First-principles data

At the r²SCAN level, monoclinic ordered Mg₀.₄Cd₀.₆Se₀.₁S₀.₃Te₀.₆ in C2, no. 5 shows a mean atomic volume of 30.8 A^3/atom. According to SG4, tetragonal TaRu₅Si₄(101) in P4/mmm, no. 123 (11.4 Å film) has a calculated energy band gap of 0.00 eV. At the r²SCAN level, Sn on the Si site in monoclinic Y₄SiAsS₂ in P2/m, no. 10 (1 in 4) shows an energy of substitution of 0.66 eV. According to r²SCAN, orthorhombic Sc₅Sb₄Bi in Immm, no. 71 has an a of 4.176 Å, a b-axis length of 5.908 Å and a cell parameter along the c axis of 20.90 Å. At the HSE level, tetragonal HfTaSi(100) in P4/nmm, no. 129 (7.6 Å film) (remark: doubtful: it includes the strain energy of another functional's geometry) shows a surface energy of 2.69 J m-2. According to r²SCAN, hexagonal Zr₆RuSi₂ in P6̄2m, no. 189 has a mean atomic volume of 19.7 A^3/atom. At the HSE level, the (311) face of purple plague (AuAl₂) in Fm3̄m, no. 225 (12.7 Å film) shows an electronic density of states near the Fermi level (within about 0.2 eV) of 0.370 states/eV per atom. According to r2SCAN+D3(BJ)-ATM, the (11-20) surface of MgCdSeTe in R3m (6.6 Å film) has an electron affinity χ of 3.38 eV.